formula & symmetry & functional & remark & result \\
\hline
Ag2 B1 Ga1 S3 Se1 & P1, No. 1 & HSE & doubtful & hole mass (harmonic mean over directions) 0.768 m_e \\
Ag3 Na1 Se4 Si1 & P-43m, No. 215 & DFT-LDA & - & hole mass (harmonic mean over directions) 0.610 m_e \\
Au3 Br6 Cs1 Na2 & C2/m, No. 12 & GGA-PBEsol & doubtful & hole mass (harmonic mean over directions) 2.066 m_e \\
Ag1 Cs1 Te1 & P6_3/mmc, No. 194 & GGA-PBEsol & - & hole mass (harmonic mean over directions) 0.130 m_e; shear modulus (Hill average) 14.92 GPa; Young's modulus (Hill average) 37.80 GPa; elastic constant C11 65.75 GPa; elastic constant C12 30.81 GPa \\
As2 Te5 & Fdd2, No. 43 & r²SCAN & doubtful: it relaxed to a cell whose proportions differ from the given one's by over 8% & hole mass (harmonic mean over directions) 1.377 m_e \\
Mg1 Pb2 Se4 Zn1 & P-42m, No. 111 & EV93 & - & hole mass (harmonic mean over directions) 0.553 m_e \\
B1 Ga4 P5 & I-4m2, No. 119 & EV93 & - & hole mass (harmonic mean over directions) 0.262 m_e \\
Ba1 La2 Se6 Sr1 & Cm, No. 8 & GGA-PBEsol & doubtful & hole mass (harmonic mean over directions) 1.106 m_e \\
As1 B5 N3 P1 & Imm2, No. 44 & r²SCAN & doubtful & hole mass (harmonic mean over directions) 0.283 m_e \\
indium orthoarsenate & Cmcm, No. 63 & GGA-PBEsol & - & hole mass (harmonic mean over directions) 1.664 m_e; shear modulus (Hill average) 40.88 GPa; Young's modulus (Hill average) 104.2 GPa; Poisson's ratio (Hill average) 0.275; longitudinal speed of sound in a polycrystal 4.965 km/s \\
Ir4SeS3F4 & R3m & vdW-DF3-opt1 & - & hole mass (harmonic mean over directions) 0.940 m_e; energy of mixing from IrSF and IrSeF in the R3m structure -0.245 meV/atom \\
O7 Sb4 & P-1, No. 2 & r²SCAN & doubtful & hole mass (harmonic mean over directions) 1.782 m_e \\
H1 O4 Rb3 Se1 & P-43m, No. 215 & r²SCAN+D4 & - & hole mass (harmonic mean over directions) 1.001 m_e \\
Ga3 I4 In1 Te4 & P1, No. 1 & r²SCAN+D3(BJ) & - & hole mass (harmonic mean over directions) 0.446 m_e; shear modulus (Hill average) 8.10 GPa; Young's modulus (Hill average) 20.39 GPa; highest zone-centre vibration of the computed cell 251.6 cm⁻¹; energy of mixing from InTeI and GaTeI in the C2/m structure 4.478 meV/atom; Poisson's ratio (Hill average) 0.258 \\
Al1 In4 N5 & Imm2, No. 44 & HSE & - & hole mass (harmonic mean over directions) 0.798 m_e \\
As2 Cd1 Mg1 P2 Sr4 & Pm, No. 6 & GGA-PBEsol & - & hole mass (harmonic mean over directions) 0.269 m_e; shear modulus (Hill average) 18.53 GPa; Young's modulus (Hill average) 48.73 GPa; Poisson's ratio (Hill average) 0.315; longitudinal speed of sound in a polycrystal 4.024 km/s \\
BaMgO2 & Cmcm & TASK & - & hole mass (harmonic mean over directions) 1.505 m_e \\
RbIrSe2 & R3m & MGGAC & - & hole mass (harmonic mean over directions) 1.094 m_e \\
In2Al5P3As4 & R3m & DFT-LDA & - & hole mass (harmonic mean over directions) 0.287 m_e \\
Sc2GaAl3P6 & P31m & r²SCAN-L & - & hole mass (harmonic mean over directions) 3.633 m_e \\
Pb1 Se2 Zn1 & I-42d, No. 122 & GGA-PBEsol & - & hole mass (harmonic mean over directions) 1.114 m_e \\
MgGeTe2 & R-3m & WC & - & hole mass (harmonic mean over directions) 0.642 m_e \\
Pb1 Se1 Sn4 Te4 & Cm, No. 8 & optB88-vdW & doubtful: the gap is so narrow that the bands may be inverted & hole mass (harmonic mean over directions) 0.086 m_e \\
Cd4SSeTe2 & I-42m & GGA-PBEsol & - & hole mass (harmonic mean over directions) 0.138 m_e; shear modulus (Hill average) 14.81 GPa; Young's modulus (Hill average) 40.27 GPa; elastic constant C11 60.35 GPa; elastic constant C12 42.29 GPa \\